Compound & Case & Functional & Remark & Zinc-67 quadrupolar coupling C_Q [MHz] & EFG asymmetry parameter η \\
\hline
amorphous Ga-Zn oxide (Ga:Zn = 1:5) & Zn atom (neighbours O at 1.91, 1.93, 2.01 and 2.01 Å; nearest metal Zn at 2.77 Å; 2.27 Å from the defect) at interstitial H (charge +1; as a hydroxyl; nearest metals Zn at 2.3 Å, Zn at 2.5 Å, Zn at 2.5 Å, Zn at 2.6 Å and Zn at 2.7 Å) & r²SCAN & such values missed their lab check; a learned potential made the glass & 14.7 & 0.73 \\